DFT results

Crystal; Symmetry; Case; Theory; Remark; Result
MnFe4IrSi2; P-4m2; -; r2SCAN; -; "absolute value of the nuclear quadrupole coupling constant of iridium 37.9 MHz; highest ν_NQR(Ir) 19.0 MHz"
ScTi2VO6; P1; -; r2SCAN+U; -; "root-mean-square displacement of Sc along one axis at 298 K 0.066 Å; root-mean-square displacement of Ti along one axis at 298 K 0.062 Å; root-mean-square displacement of V along one axis at 298 K 0.063 Å; root-mean-square displacement of O along one axis at 298 K 0.073 Å"
GeS; P6_3mc; -; r2SCAN+rVV10; -; "root-mean-square displacement of Ge along one axis at 0 K 0.052 Å; root-mean-square displacement of S along one axis at 0 K 0.059 Å"
CaCuN; P4_2/mmc; -; HSE06 + SOC; -; thermoelectric power of the undoped crystal at 900 K with density-of-states scattering -785 μV/K
PbCo(PO4)2; C2/m; -; r2SCAN+U; -; "minimum P–O interatomic distance 1.49 Å; minimum Co–O interatomic distance 1.97 Å; minimum Pb–O interatomic distance 2.13 Å"
ZrCo4Si2; P4_2/mnm; -; r2SCAN + SOC; -; "anisotropy constant K 1.07 MJ/m³; anisotropy energy E_ani 0.15 meV per magnetic atom; μ₀H_a 3.5 T; magnetic hardness parameter 1.50; theoretical (BH)_max 118 kJ/m³"
Pb2Bi2Se5; P-3m1; -; r2SCAN + SOC; The undoped crystal's own electrons and holes change the coefficient by 10 μV/K or more up to 10¹⁸ per cm³ at 300 K, up to 10¹⁹ at 600 K and up to 10²⁰ at 900 K, and the second set's often at heavier doping and lower temperature too. Those values hang on the gap, and on giving electrons and holes the same relaxation time. r2SCAN usually makes a gap too narrow. HSE06 gives these bands a gap of 0.30 eV; "Seebeck coefficient S_a of the undoped material at 600 K -17 μV/K; Seebeck coefficient S_a of the undoped material at 900 K 9 μV/K; intrinsic S_cc(300 K) 6 μV/K"
grattarolaite (Fe3O3(PO4)); R3m; Fe(2p) photoemission peak, reference: LaFePO, in space group 129; r2SCAN; -; "core-level-to-VBM binding energy difference 708.73 eV; XPS chemical shift 1.93 eV; core-level shift due to final-state effects 0.91 eV"
rhombohedral LaAlO3; R-3c; N-Ca pair (N_{O}–Ca_{La}); r2SCAN; the host may rearrange around Ca_La–N_O(0); metastable charge-state transition level (0/-) referenced to the VBM 0.87 eV
MgP2; P4_32_12; -; r2SCAN + SOC; -; thermoelectric power of the undoped crystal at 900 K -463 μV/K
La2MnO2Se2; P-4m2; -; r2SCAN + SOC; -; "orbital contribution to the Mn magnetic moment with spins oriented along the c axis 0.014 μB; manganese orbital moment m_orb for S ∥ a 0.016 μB"
CuAg5Au2; Pbam; recoil-free γ-ray resonance absorption by gold-197; r2SCAN; -; "Mössbauer quadrupole splitting of gold -0.60 mm/s; Au-site V_zz -5.61 ×10²¹ V/m²; (V_xx − V_yy)/V_zz at the Au site 0.27"
ordered AlSb0.25As0.75; P-43m; H interstitial; DD-RSH-CAM; -; "charge-state transition level (+/-) referenced to the VBM 0.77 eV; charge-state transition level (+/-) under the CBM 0.71 eV"
BS2F3; C2/c; -; r2SCAN+rVV10 shifted to the HSE06 gap; -; Abbe's number 11
SrCaZn; I4mm; -; r2SCAN; -; g(E_F) 0.62 per eV per atom
RbLiZrSe3; P2_1/m; -; r2SCAN+rVV10 shifted to the HSE06 gap; -; "optical absorption edge at 10 μm⁻¹ (direct transitions only) 2.90 eV; coefficient of direct absorption for 589 nm light 3.6 per μm"